| Formula | Space group | Theory | Remark | Formation energy referenced to the P4/nmm phases of FeAlGe and FeGaGe [meV per atom] |
|---|---|---|---|---|
| ordered FeAl0.5Ga0.5Ge | P4mm | SCAN | doubtful: it includes the strain energy of another functional's geometry | -1.150 |
| Fe4Al3GaGe4 | I4mm | LDA | doubtful: it includes the strain energy of another functional's geometry | 0.061 |